## tetragonal RbN3 (rubidium azide) in P4/mmm, on the lattice of KN3
HSE results
calculated band gap: 5.12 eV

## trigonal CaMg2N2O8 in P-3
r2SCAN+rVV10 results
calculated smallest direct gap: 5.430 eV

## MnP-type platinum monogermanide, -0.75% biaxial strain in the (100) plane
GGA-PBEsol results
remark: without LO-TO splitting
highest zone-center phonon frequency: 253 cm⁻¹

## tetragonal TiSiC2 in P-4m2
mBJ results
hole mass (harmonic mean over directions): 0.869 m_e